Simulation summary

With r2SCAN meta-GGA, we obtain for ordered Ta0.5Nb0.5N (space group Amm2) (Amm2 atomic arrangement with 42% mixed pairs) (remark: doubtful: it includes the strain energy of another functional's geometry) a total energy minus that of the Amm2 configuration in which 58% of pairs are unlike of -0.919 meV per atom.